First-principles data

| compound | system | theory | Hirshfeld charge of Rh in the first reactant [e] | length of the reacting C–H bond in the second reactant [Å] | Mayer bond order of the reacting C-H bond in the second reactant | Hirshfeld charge on C in the second reactant [e] |
|---|---|---|---|---|---|---|
| the gas-phase oxidative addition Rh(acac)(cod) + CH4 → RhH(acac)(CH3)(cod) | acac: acetylacetonate, cod: 1,5-cyclooctadiene | ωB97X-D3(BJ) | 0.34 | 1.10 | 1.00 | -0.17 |